DFT results

Pd7AsP2 [I4/mmm, no. 139]; r²SCAN; electrons per atom (filled shells, P 3p): 3.5; band centre from the Fermi level (filled shells, P 3p): -5.61 eV
Co2LaPN [Cmcm, no. 63]; r²SCAN; electrons per atom (filled shells, P 3p): 3.7; band centre from the Fermi level (filled shells, P 3p): -4.66 eV; electrons per atom (filled shells, N 2p): 4.0; band centre from the Fermi level (filled shells, N 2p): -3.66 eV
Tl3PbMn2Cl9 [P-3m1]; r2SCAN+U+rVV10; electrons per atom (filled shells, Tl 6s): 2.0; band centre from the valence band top (filled shells, Tl 6s): -3.68 eV; electrons per atom (filled shells, Tl 6p): 0.6; electrons per atom (filled shells, Pb 6s): 2.0; band centre from the valence band top (filled shells, Pb 6s): -6.03 eV; electrons per atom (filled shells, Pb 6p): 1.3
As2O2Cl6 [P21/c, no. 14]; r2SCAN+rVV10; electrons per atom (filled shells, As 4s): 1.0; band centre from the valence band top (filled shells, As 4s): -11.01 eV; electrons per atom (filled shells, As 4p): 1.4; band centre from the valence band top (filled shells, As 4p): -4.65 eV; electrons per atom (filled shells, O 2p): 4.8; band centre from the valence band top (filled shells, O 2p): -2.54 eV
Ba8RhPd2Pt [Cmmm]; r²SCAN; electrons per atom (filled shells, Pt 5d): 9.5; band centre from the Fermi level (filled shells, Pt 5d): -2.79 eV
Sn2CoSc3 [Pnma, no. 62]; r²SCAN; electrons per atom (filled shells, Sn 5p): 3.4; band centre from the Fermi level (filled shells, Sn 5p): -2.55 eV
Th2FeSe5 [C2/c, no. 15]; r²SCAN; electrons per atom (filled shells, Fe 3d): 6.4; band centre from the valence band top (filled shells, Fe 3d): -3.13 eV; electrons per atom (filled shells, Th 6d): 2.3; electrons per atom (filled shells, Th 5f): 0.6; band centre from the valence band top (filled shells, Th 5f): -2.00 eV; electrons per atom (filled shells, Se 4p): 4.6
C8H12BiCu2I5N4 [P-1, no. 2]; r2SCAN+rVV10; electrons per atom (filled shells, I 5p): 5.4; band centre from the valence band top (filled shells, I 5p): -2.18 eV
InNiSc3 [P63/mmc, no. 194]; r²SCAN; electrons per atom (filled shells, Sc 3d): 1.8; band centre from the Fermi level (filled shells, Sc 3d): -1.67 eV; electrons per atom (filled shells, Ni 3d): 8.8; band centre from the Fermi level (filled shells, Ni 3d): -2.77 eV; electrons per atom (filled shells, In 5s): 1.3; band centre from the Fermi level (filled shells, In 5s): -5.70 eV
Ga4Ir2RhSr [R-3m, no. 166]; r²SCAN; electrons per atom (filled shells, Ga 4p): 2.2; band centre from the Fermi level (filled shells, Ga 4p): -3.81 eV
Y4Ni3Ge8 [Pmm2]; r²SCAN; electrons per atom (filled shells, Y 4d): 2.2; band centre from the Fermi level (filled shells, Y 4d): -2.79 eV; electrons per atom (filled shells, Ni 3d): 8.9; band centre from the Fermi level (filled shells, Ni 3d): -2.46 eV; electrons per atom (filled shells, Ge 4s): 1.4; band centre from the Fermi level (filled shells, Ge 4s): -9.06 eV
BiAgLi2 [F-43m, no. 216]; r²SCAN; electrons per atom (filled shells, Ag 4d): 9.9; band centre from the Fermi level (filled shells, Ag 4d): -5.56 eV; electrons per atom (filled shells, Bi 6s): 1.8; band centre from the Fermi level (filled shells, Bi 6s): -11.73 eV; electrons per atom (filled shells, Bi 6p): 4.5; band centre from the Fermi level (filled shells, Bi 6p): -3.15 eV